Calculated properties

C8H5CrNO3 (#14) / r2SCAN+rVV10 shifted to the HSE06 gap / index of refraction at 589 nm for light polarized 52° from the c-axis 1.96 / index of refraction along b at a wavelength of 589 nm 2.03 / index of refraction at 589 nm along a principal axis tilted 30° from a 2.06
KCa(CO3)F (P-6m2) / r2SCAN / zz component of the K electric-field-gradient tensor in its principal axis system -2.81 ×10²¹ V/m² / potassium electric field gradient (EFG) asymmetry parameter 0.00 / magnitude of e²qQ/h at the K site 4.10 MHz / highest NQR transition frequency for K 2.05 MHz / zz component of the Ca electric-field-gradient tensor in its principal axis system -2.26 ×10²¹ V/m² / calcium electric field gradient (EFG) asymmetry parameter 0.00
Hf2N (#58) / r2SCAN / L* value 70 / colour parameter a* 6 / CIELAB b* 3 / CIE 1976 a,b chroma 7
WNi3Pd2 (Cmmm) / r2SCAN / L* value 86 / colour parameter a* -1 / CIELAB b* 0.00 / CIE 1976 a,b chroma 1
BaCu2Zn (#166) / r2SCAN / magnitude of e²qQ/h at the Cu site 36.5 MHz / highest NQR transition frequency for Cu 18.3 MHz / zz component of the Zn electric-field-gradient tensor in its principal axis system 8.65 ×10²¹ V/m² / zinc electric field gradient (EFG) asymmetry parameter 0.00 / magnitude of e²qQ/h at the Zn site 25.5 MHz / highest NQR transition frequency for Zn 7.65 MHz
Zr3Pd2Al (P4/mmm) / r2SCAN / real part of the dielectric function at 633 nm -4.1 / imaginary permittivity ε″ at 633 nm 16
C16H18 (#14) / r2SCAN+rVV10 shifted to the HSE06 gap / absorption threshold for vertical transitions at α = 1 μm⁻¹ 5.10 eV / calculated onset energy in excess of the band gap Eg 0.01 eV / absorption threshold for vertical transitions at α = 10 μm⁻¹ 5.39 eV / coefficient of direct absorption for 589 nm light 0.00 per μm / photovoltaic efficiency limit of a 0.5 μm film from direct optical transitions 0.0 %
C7H16AgB11N4 (#2) / r2SCAN + SOC / energy separation of the spin-split valence bands 0.00 meV / coefficient α of the SOC-induced valence-band spin splitting 0.00 eV Å / spin-splitting energy ΔE (CB) 0.00 meV / k-linear conduction-band spin-splitting coefficient 0.00 eV Å
C12H12N2S2 (#4) / r2SCAN+rVV10 / hole eff. mass (b direction) 2.9 m0 / hole effective mass mh* at 14° from the (001) normal 3.4 m0 / hole effective mass at 14° from the a axis 8.2 m0
Hf2GeN (#194) / r2SCAN / average volume per atom 15 A^3/atom
Ca2MnWN4 (#31) / r2SCAN / electron effective mass along a 1.8 m0 / me* along c 1.8 m0 / electron effective mass along the b axis 1.9 m0
LiBaYCl6 (#163) / r2SCAN + SOC / energy separation of the spin-split valence bands 0.00 meV / coefficient α of the SOC-induced valence-band spin splitting 0.00 eV Å / spin-splitting energy ΔE (CB) 0.00 meV / k-linear conduction-band spin-splitting coefficient 0.00 eV Å
AcRu2B2 (Fddd) / r2SCAN / L* value 76 / colour parameter a* -2 / CIELAB b* 1 / CIE 1976 a,b chroma 2
Li2AlH5 (#63) / r2SCAN / calculated energy band gap 3.5 eV
RaO (#225) / r2SCAN / energy above hull (E_hull) 0.0 meV/atom / cohesive energy per atom 4.68 eV atom⁻¹ / calculated density 8.54 g/cm³ / spin-orbit-corrected formation energy per atom -2.532 eV atom⁻¹
LaIrAl4 (#63) / r2SCAN / number of 3p electrons per aluminum atom in filled states 2.0 / band center ε_3p − EF of occupied Al states -3.21 eV